With hybrid DFT (HSE06), we obtain for a (111) film of PdIn2 (about 7 Å thick, with Cd for the outermost In) (remark: doubtful) a density of states within about 0.2 eV of the Fermi level of 0.392 states/eV per atom.
With rVV10, we obtain for a slab cut parallel to the (0001) plane of Co2AlGe2 (about 9 Å thick (on the ordered crystal's own axes), with Sn for the outermost Ge) a density of states within about 0.2 eV of the Fermi level of 0.700 states/eV per atom.
Calculations on Ca3Al2Si2 [Immm] with optPBE-vdW yield a density of states within about 0.2 eV of the Fermi level of 0.280 states/eV per atom.
Calculations on the (11-20) facet of NbCuSe2 [P63mc] (5.3 Å film) with BEEF-vdW yield a density of states within about 0.2 eV of the Fermi level of 0.462 states/eV per atom.